cubic gallium arsenide (space group F-43m, no. 216), sheared along [-1-12] on (111), cell otherwise free to relax
functional: RPBE
τ_true at shear strain γ = 21%: 7.22 GPa
τ_true at shear strain γ = 24.5%: 7.89 GPa
τ_true at shear strain γ = 28%: 8.13 GPa
τ_true at shear strain γ = 31.5%: 7.92 GPa

loss of one I atom from adsorbed AlHI to the Al/Sc-terminated Al3Sc(111) surface, leaving AlH* and I*
functional: harmonic transition-state theory on rev-vdW-DF2
remark: this method missed its lab check on barriers
log₁₀ of the forward rate constant k_f (s⁻¹) at 200 °C: 12.2
log₁₀ of the forward rate constant k_f (s⁻¹) at 300 °C: 12.3
log₁₀ of the forward rate constant k_f (s⁻¹) at 400 °C: 12.5
log10 of the reverse rate constant in s⁻¹ at 300 °C, per site at unit coverages: 10.7

N_O in amorphous In-Zn oxide (In:Zn = 1:3), charge +1, as N bonded to an O, with O bonded to Zn at 2.02 Å, Zn at 2.04 Å, Zn at 2.33 Å, and N bonded to Zn at 1.97 Å, Zn at 1.97 Å, In at 2.12 Å
functional: DFT (r2SCAN)
remark: a learned potential made the glass
d_O-N: 1.528 angstrom
wavenumber of the highest harmonic normal mode of the defect in a frozen host: 754 cm-1
Bader charge of that O: -0.90 e
Bader charge of that N: -0.85 e

an extra Y atom in organosilicate glass (SiCOH) with two methyl groups to three Si, charge 0, mean over cells' lowest sites
functional: DD-PBE0 on r2SCAN geometries
remark: not checked against measurements; the glass is a bond-switching model
insertion energy relative to an isolated Y atom: -2.52 eV

amorphous Si3N4 with 4.3 NH2 and 4.3 NH per nm², reaction Ru(cymene)(chd) → Ru(cymene)* + chd (Ru(cymene)(chd) = (1,3-cyclohexadiene)(p-cymene)ruthenium), 1.16 nm² cell
functional: rev-vdW-DF2//r2SCAN+rVV10
remark: r2SCAN+rVV10 missed its lab check on barriers; a lower path may exist; its edge-sharing tetrahedra may be unusually reactive; one patch of a glass that a learned potential made; the slab has a lower form
activation energy E_a referenced to the adsorbed state: 2.92 eV
saddle-point energy relative to the isolated reactants: 2.03 eV

the gas-phase dissociative ionization e⁻ + MoSCl → MoCl + S⁺ + 2 e⁻
functional: PBE0-D3(BJ)//ωB97X-D3(BJ)
remark: not checked against measurements
thermodynamic threshold (T = 0 K): 14.70 eV

free-standing slab model of the anatase (I41/amd) TiO2 (001) surface containing 6 cation layers, 2 added O per 57 Å² on each face, bound as peroxide, 2×2 supercell
functional: r2SCAN+rVV10
remark: not checked against measurements
interlayer relaxation between cation layers 1 and 2 relative to the bulk (numbered from the surface, averaged over both faces): -0.9 %
interlayer relaxation between cation layers 2 and 3 relative to the bulk (numbered from the surface, averaged over both faces): 0.2 %
interlayer relaxation between cation layers 3 and 4 relative to the bulk (numbered from the surface, averaged over both faces): -0.1 %

gaseous HCHO⁺, doublet, cation of: formaldehyde
functional: ωB97X-D3(BJ)
internuclear separation R(C–O): 1.190 angstrom
center-to-ligand C-H separation: 1.118 angstrom
H–C–H interatomic angle: 121 °
hydrogen–carbon–oxygen angle: 120 °

pristine W(110), inhibitor layer of 1-octanethiol (bound by OctSH → C8H17S* + ½ H2), A = 1.48 nm² per cell
functional: RPBE//r2SCAN+rVV10
remark: r2SCAN+rVV10 missed its lab check on layers' densities and losses
mean reaction energy of the molecules added between 4 and 4.7 per nm²: 0.17 eV
mean reaction energy of the molecules added between 4.7 and 5.4 per nm²: 0.58 eV
mean reaction energy of the molecules added between 5.4 and 6.1 per nm²: -0.31 eV
mean reaction energy of the molecules added between 6.1 and 6.7 per nm²: 7.90 eV

Mo(110) with 0.9 O per nm² on its terrace, etch step *Mo + *O → MoO(g) (the Mo is an adatom, and takes O from the terrace), 1.12 nm² cell
functional: rev-vdW-DF2//r2SCAN+rVV10
remark: not checked against measurements; its electronic state is in doubt; the open-shell product is less sure
ΔE_rxn (to separated products): 6.78 eV
reaction energy of the product desorption step: 6.35 eV

bare Cu(111), reaction [C5H7O2]* + Hf(NEtMe)4 → NEtMe* + [C5H7O2]Hf(NEtMe)3* (Hf(NEtMe)4 = tetrakis(ethylmethylamido)hafnium) at a full inhibitor layer of acetylacetone (enol) (bound by Hacac → C5H7O2* + ½ H2; 2.7 per nm²), 1.48 nm² cell
functional: rev-vdW-DF2//r2SCAN+rVV10
remark: not checked against measurements
E(adsorbed products) − E(separated reactants): -0.34 eV

a-Al2O3 (7.2 OH/nm²), reaction [C5H7O2]* + Mo(cht)(CO)3 → [C5H7O2]Mo(cht)(CO)2* + CO (Mo(cht)(CO)3 = tricarbonyl(cycloheptatriene)molybdenum) at a full inhibitor layer of acetylacetone (enol) (bound by Hacac + OH* → C5H7O2* + H2O; 3.6 per nm²), less one molecule per cell,, A = 1.11 nm² per cell
functional: HSE06-D3(BJ)//r2SCAN+rVV10
remark: not checked against measurements; one patch of a glass that a learned potential made; the slab has a lower form
E(adsorbed products) − E(separated reactants): 0.43 eV
E(separated products) − E(separated reactants): 0.73 eV

gas-phase dissociation Al(SiMe3)Cl2⁺ → AlCl2 + SiMe3⁺
functional: ωB97M-V//ωB97X-D3(BJ)
remark: not checked against measurements
dissociation energy (T = 0 K): 0.64 eV

amorphous SiO2 with 4.1 OH per nm², reaction O-H* + B2H6 → O-BH2* + BH3* + H2 (with further changes of bonds), 1.45 nm² cell
functional: r2SCAN+rVV10
remark: not checked against measurements; one patch of a glass that a learned potential made; other bonds change too; the slab has a lower form
E(adsorbed products) − E(separated reactants): -0.08 eV
E(separated products) − E(separated reactants): 0.11 eV
byproduct desorption energy, E_des: 0.18 eV

gaseous FeH⁺, cation of: iron monohydride
functional: ωB97M-V//ωB97X-D3(BJ)
multiplicity of the most stable spin state: 5

amorphous Y2O3, reaction Y-O + HF → Y-F + H-O of one molecule with one Y-O bond, at one 2.25 Å bond picked as typical, with the attacked Y bonded to 6 O, and the leaving O to 4 Y at angles of 97°, 100° and 149° to the bond
functional: PBE0-D3(BJ) on r2SCAN+rVV10 geometries
remark: a learned potential made the glass; the molecule falls apart with no barrier; the attacked bond doesn't fully break
theoretical Γ–Γ gap of the periodic cell in the product configuration: 6.03 eV